Formula  Symmetry  System  Functional  Remark  Result  lab value
Li₄In₂GaAs  R-3m, #166  -  MACE-MPA-0 (machine-learned potential)  -  lowest zone-center optical phonon frequency (negative if imaginary) 35.57 cm⁻¹  -
PdCoGaAl  P4mm  at 8 GPa  PBEsol  -  a-axis length 2.839 Å; c-axis lattice parameter 6.096 Å; density 8.857 g/cm³; mean nearest-neighbour distance 2.473 Å; d_min(Ga–first shell) 2.431 Å; longest Ga–neighbour distance in the first coordination sphere 2.839 Å  -
Mg₃Cu₃As₄  P-43m, #215  -  PBE  -  density of states within about 0.2 eV of the Fermi energy 0.505 states/eV per atom  -
antifluorite K₂PtCl₆  -  -  PBE  -  hole eff. mass (directional harmonic avg.) 2.616 m0  -
Zr6GaSn  P-6m2  -2% biaxial strain in the (0001) plane  PBE  -  calculated electronic band gap 0.00 eV  -
FeSi  P6₃/mmc, #194  starting from the NiAs-type structure  PBEsol  -  density 6.366 g/cm³; mean nearest-neighbour distance 2.334 Å; a-axis length 2.696 Å; c-axis lattice parameter 6.958 Å; shortest interatomic distance involving Fe 2.334 Å  FeSi (P213): density 6.1 g/cm³ (300 K)
AlNbC₂  P-6, #174  -  r2SCAN+rVV10  -  density of states within about 0.4 eV of the Fermi energy 0.431 states/eV per atom  -
WAs  I4₁md, #109  -  LDA (VWN)  -  calculated electronic band gap 0.00 eV  -
Cu₃Zn₃OS₅  P3m1, #156  at p = 2 GPa  r2SCAN+D3(BJ)  -  density of states within about 0.4 eV of the Fermi energy 0.214 states/eV per atom  -
Cd₂HgF₆  C2/m, #12  -  PBEsol  -  enthalpy of formation -1.92 eV atom⁻¹  -
CdMnSSe  Cm, #8  +2.4% [010]/[001] shear strain  PBEsol  -  mean nearest-neighbour distance 2.423 Å; d_min(Cd–first shell) 2.520 Å; longest Cd–neighbour distance in the first coordination sphere 2.636 Å  -
Co4NiAl5  P4/m  -  SevenNet-0 (machine-learned potential)  -  Voigt–Reuss–Hill shear modulus 68.68 GPa; E_Hill 183.0 GPa; elastic stiffness constant C11 273.0 GPa; elastic stiffness constant C12 118.4 GPa; elastic stiffness constant C13 155.2 GPa; elastic stiffness constant C33 234.3 GPa  -
Sr2HfTiO6  Pmm2  -3% biaxial strain in the (001) plane  r2SCAN  -  longest Sr–neighbour distance in the first coordination sphere 3.215 Å; strain along the (001) plane normal 3.626 %  -
Ga₅PAs₄  R3m, #160  -  GFN1-xTB (tight binding)  without LO-TO splitting  ω_max(Γ) 318 cm⁻¹  -
La2FeAlO6  P4/mmm  -  WC  doubtful  magnetic moment 0.25 Bohr magnetons per atom  -
NiAuSn2  P-3m1  -  PBE  -  density of states within about 0.2 eV of the Fermi energy 0.473 states/eV per atom; mean magnitude of the group velocity on the Fermi surface 7.125 10⁵ m/s  -